Compound	Symmetry	System	Functional	Remark	Result
CoRuNi3Si10	Imm2, no. 44	-	r²SCAN	-	crystal density 5.184 g/cm³; nearest-neighbor distance averaged over all atoms 2.320 angstrom; cell length a 3.790 angstrom; b 5.454 angstrom; c-axis lattice parameter 19.12 angstrom; average nearest-neighbor distance around Co (CN = 8) 2.305 angstrom
WMo3O12	Pm	N substituting for O (site 10 of 12), 4.17% N	HSEsol	doubtful	computed max. energy gap near E_F 1.720 eV
(110) SnSSe surface	Imma, no. 74	d_slab = 8.0 Å	r²SCAN	-	ionization potential 6.05 eV
ordered AgBr0.25I0.75	P3m1, no. 156	S atom occupying an I lattice site (SI) (site 1 of 3), on 1 of 12 sublattice sites	GGA-PBEsol	-	cell length a 4.454 angstrom; c-axis lattice parameter 14.63 angstrom; average nearest-neighbor distance at the 4-coordinate dopant site 2.396 angstrom; volumetric strain based on volume per atom -2.933 %